DFT results

[r²SCAN+rVV10] hydroxylated rutile SnO2(110), with 4.7 terminal OH and 4.7 bridging OH per nm², reaction O-H* + O-SnCl3* → (O)2SnCl2* + HCl (later ligand exchange; following O-H* + SnCl4 → O-SnCl3* + HCl; the grafted Sn is bonded to one O and one OH of the surface), 1.29 nm² cell (remark: not checked against measurements; sensitive to the slab's thickness): reaction energy (to the separated products) = 1.31 eV, reaction energy (to the adsorbed products, before desorption) = 0.81 eV, desorption energy of the gaseous product = 0.50 eV
[r²SCAN molecular dynamics] bare amorphous InGaZnO4, one impact of a neutral 25 eV H atom, incidence along the normal, b = 1.69 Å to O at the top and b = 0.10 Å to In at depth 1.2 Å below the top, aimed 0.1 Å from the highest In atom, slab at 0 K, depths referenced to the host's highest atom, positive below, negative above (remark: the pseudopotentials make the closest collision's repulsion too high; one trajectory, not a mean; a learned potential made the glass): kinetic energy of the slab (at 5.4 fs) = 0.80 eV, kinetic energy of the slab (at 6.4 fs) = 0.87 eV, kinetic energy of the slab (at 7.3 fs) = 0.87 eV, kinetic energy of the slab (at 8.2 fs) = 0.85 eV, kinetic energy of the slab (at 49.1 fs) = 0.43 eV
[r²SCAN on HSE06 geometries] ordered Hf0.5Zr0.5O2 (Pc, No. 7), defect pair of Si incorporated on the Hf sublattice and Ga incorporated on the Hf sublattice (SiHf–GaHf), polar orthorhombic phase, Hf and Zr in alternate (001) planes, charge 0, spin 1/2, about C1 symmetry, nucleus: O with 1 Si at 1.74 Å and 1 Zr at 2.39 Å, with the most spin (remark: a lower, rearranged state exists): quadrupole coupling eQVzz/h of ¹⁷O = -10.1 MHz, net spin on the atom (in its Voronoi cell) = 0.672 electrons
[LAK on r²SCAN geometries] amorphous Ga-Zn mixed oxide with a molar Ga-to-Zn ratio of 1:2, Ga atom (bonded to 4 O at 1.81 to 1.88 Å), defect-free, melt-quenched sample 7 (remark: such values missed their lab check; a learned potential made the glass): quadrupole coupling C_Q of ⁷¹Ga = -14.3 MHz
[HSE06 on r²SCAN+rVV10 geometries] charge-compensated Be-doped tetragonal ZrO2 (P42/nmc) with Be on 3.12% of cation sites and vacancies on 1.56% of O sites, epitaxially strained to the (111) plane of the polar phase at -2% biaxial strain, in its own lowest-energy orientation, single Zr31BeO63 SQS (remark: not checked against measurements): highest filled level relative to the polar Pca21 film's (aligned at the anions) = -0.10 eV, lowest empty level relative to the polar Pca21 film's (aligned at the anions) = 0.50 eV
[HSE06 ΔSCF on r²SCAN geometries] CuAu-I ordered InGaAs2 (P-4m2), Te on As's site next to a vacancy of As, In and Ga in alternate (001) planes (the real alloy is mostly random), charge +2, atom: As with 2 Ga at 2.41 to 2.49 Å and 2 In at 2.64 to 2.67 Å, 4.0 Å from the defect (remark: such values missed their lab check; one k-point can split like atoms by about 0.3 eV): core-level As 3d binding-energy shift (relative to the perfect crystal) = 0.56 eV
[rev-vdW-DF2//r²SCAN+rVV10] diamond(100)-(2×1), with one H on each dimer atom, etch step (*C)2(*CH)CH + HCl(g) → (*C)2CHCl + *CH2 (HCl breaking the C-C dimer bond), 1.01 nm² cell (remark: r2SCAN+rVV10 missed its lab check on barriers; a higher saddle may lie on the way; the saddle covers only a later part of the step; the saddle covers only part of the step): reverse barrier = 0.31 eV
[HSE06 hybrid DFT] monoclinic HfO2, defect pair of H in an interstitial position and Sc incorporated on the Hf sublattice (H(i)–Sc(Hf)), charge +1, spin 1/2, about C1 symmetry, nucleus: H with 1 O at 0.98 Å and 1 Sc at 2.27 Å, part of the defect, 2.67 Å from the atom with the most spin: principal ¹H hyperfine value (smallest in size) = -1.76 MHz, principal ¹H hyperfine value (middle in size) = -3.78 MHz, principal ¹H hyperfine value (largest in size) = 6.31 MHz